Computed values

Hf3NbS8 (P-3m1), neutral S vacancy (site 2 of 4), 36-atom cell, from the pure elements by rVV10 -> formation enthalpy 1.91 eV
trigonal LiRhS2(10-10) surface (#164), 6.2 Å thin film by DFT-r2SCAN -> surface energy γ 0.96 J m-2
Sc2NiAl8 (P4/mmm), Zr substituting for Sc, 1 in 8 by HSE12 -> mean density of states in a window of roughly ±0.4 eV centred on EF 0.244 states/eV per atom
monoclinic LaPt4Al3 (#12) by DFT-r2SCAN -> mean density of states in a window of roughly ±0.4 eV centred on EF 0.269 states/eV per atom